With r²SCAN on HSE06 geometries, we obtain for a missing Ga atom next to As at the N position in wurtzite GaN in P6$_{3}$mc (charge -2, spin 1/2, about Cs symmetry, nucleus: Ga with 3 N at 1.95 to 1.97 Å and 1 As at 2.36 Å, 2.36 Å from the atom with the most spin, mean of 2 alike) (remark: the isotropic part lacks core polarization; in a test radical the isotropic part was over 25% off the all-electron value) a gallium-69 contact hyperfine constant of 77.0 MHz and an axial hyperfine coupling constant b of ⁶⁹Ga (with A∥ = a + 2b) of 11.4 MHz.